Computed values

Crystal & System & Theory & Remark & Net s spin on the atom (in its PAW sphere) [electrons] & Net p spin on the atom (in its PAW sphere) [electrons] \\
\hline
a-InGaZnO$_{4}$ at a low density of 5.53 g/cm³ & O atom (neighbours Zn at 2.00 Å (which has 4 O), Zn at 2.04 Å (4 O), In at 2.14 Å (5 O), In at 2.20 Å (4 O); 3.53 Å from the defect) at an O vacancy holding one H (charge 0; as H on metal; the missing O was bonded to 3 In and 1 Zn; nearest metals In at 1.8 Å, Zn at 2.2 Å, In at 2.5 Å, In at 2.7 Å and In at 2.8 Å) & LAK on r2SCAN geometries & a learned potential made the glass; it may ionize in a larger cell; this form is never the stable one in HSE06 & 0.009 & 0.074 \\